Compound  Symmetry  System  Functional  Remark  Calculated band gap [eV]  expt.
ferroelectric lithium niobate  No. 161  -  HSE06  -  5.04  band gap = 4.0 eV (approximate)
Cu2SnTe3  No. 44  -  HSE12s  doubtful  0.34  -
Ca6Al2N  C2/m  -  LDA  -  0.00  -
orthorhombic germanium monosulfide  No. 62  +1.6% uniaxial strain parallel to [001]  r2SCANh  -  1.82  unstrained GeS (Pnma): band gap = 1.65 eV
LaCu2AsP  No. 107  -  HSE12s+SOC  -  0.00  -
GeSi4  No. 119  under 1.5 GPa pressure  DD-PBE0  -  0.89  Si0.8Ge0.2 (alloy, amorphous): optical gap = 1.62 eV (film, hydrogenated (a-Si1-xGex:H), glow discharge)
Ba2Cu3S5  No. 65  ε_biax = +3% in the (001) plane  HSE06  -  0.00  -
In3GaTe6  No. 146  -  TASK  -  0.00  -
Rb4KH5  R-3m  -3% biaxial strain in the (0001) plane  PBEsol  -  2.63  -
TiZrS3Se  No. 8  -  rVV10  -  0.21  -
RbCu3TeSe  No. 156  -  LDA  -  0.84  -
ZrNi4Ga  No. 216  -  HSE06  -  0.00  -
La3YO6  No. 156  -  optB88-vdW  -  3.91  -
Mg3CdO4  No. 12  -  HSE06  -  4.01  -
Mg3Ta2NbPt6  No. 65  -  HSE06  -  0.00  -
SrRhAl4Si2  No. 123  -  PBEsol+DMFT  -  0.00  -
Cu4ZrS4  I-42m  +0.8% biaxial strain in the (110) plane  HISS  -  3.22  -
Ni2CuAl3  No. 164  -  HSE06  -  0.00  -
BaPd2Zn  R-3m  -  HSE06  -  0.00  -
In4P2AsSb  No. 160  -  r²SCAN  -  0.00  -
HgZnSe2  No. 8  under 1 GPa pressure  r²SCAN  -  0.40  -
SrAg2GeSi  No. 42  -  HSE12s  -  0.00  -
hexagonal titanium diboride  -  ε_biax = +1.2% in the (10-10) plane  HSE06  -  0.00  unstrained TiB2 (P6/mmm): band gap = 0 eV (a metal, no gap)
CdHOBr  No. 186  ε_biax = +3% in the (0001) plane  HISS  -  3.54  -